GaBAs2 [P3m1], neutral B-on-Ga antisite (site 1 of 3), 48 atoms per supercell, pure elements as reference by PET-OMat-S (machine-learned potential) -> defect formation enthalpy ΔHf 0.5 eV
CuInSi2O6 [R3], B at the Si position (site 1 of 2), 1-in-8 replacement by revTPSS -> total spin magnetic moment of the cell 1 μ_B, largest atomic spin magnetic moment 0.336 μ_B
NbFeNiGa [I-4m2] by mBEEF (remark: doubtful: it includes the strain energy of another functional's geometry) -> formation enthalpy -0.3 eV/atom
Mn2CoIn [F-43m], Ni at the Co position, 1-in-8 replacement by PBEsol (remark: doubtful) -> energy of substitution -0.2 eV
Li2PbF6 [R3], Ni at the Li position (site 1 of 2), 1-in-8 replacement by MS1 (remark: doubtful: it includes the strain energy of another functional's geometry) -> energy of substitution 2.2 eV
UBN [Cmcm], (100) surface, 7.1 Å film by optPBE-vdW -> density of states within about 0.2 eV of the Fermi energy 1.575 states/eV per atom
W2Co3Cu2Ni [C2] by r²SCAN -> mean bond length at the Ni site for 14-fold coordination 2.664 Å, mean bond length at the Cu site for 14-fold coordination 2.663 Å
Ba2PbF6 [Immm], (001) surface, 19.2 Å film by r²SCAN -> valence band maximum below the vacuum level 5.4 eV
Nb6CN2 [P312], As at the N position (site 2 of 2), 1-in-6 replacement by AM05 -> density of states within about 0.4 eV of the Fermi energy 0.432 states/eV per atom
CuPS (0 1 0) [Pnma], 3.5 Å thick layer by HSE06 -> valence band maximum below the vacuum level 5.7 eV
Ag6Al (0001) [R-3], 11.6 Å thick layer by r²SCAN -> mean nearest-neighbour distance 2.822 Å, height difference between the highest and lowest nuclei in the film 9.464 Å, minimum distance between any two atoms 2.807 Å
HfZr2TaSe8 [P2/m] by r2SCAN+rVV10 -> a-axis length 6.413 Å, unit-cell parameter b 3.694 Å, length of lattice vector c 12.40 Å
ScPd5In2 [I4/mmm], neutral In vacancy, 32-atom cell by r²SCAN -> mean outward NN displacement Δr around the defect -0.058 Å, maximum displacement of a host atom from its unrelaxed position 0.226 Å
Rh4Ni5 [I4/mmm], (100) surface, 11.6 Å film by PBEsol -> workfunction 4.5 eV
Y3Sc2GaSe6 [Cm] by r²SCAN -> mass per unit volume 5.392 g cm⁻³, mean nearest-neighbour distance 2.782 Å, a-axis length 6.846 Å, unit-cell parameter b 11.85 Å, length of lattice vector c 7.207 Å, β angle of the conventional unit cell 108.5 degrees
wurtzite MgTe [P63mc], Re substituting for Mg, 1 in 24 by r²SCAN -> energy of substitution 5.6 eV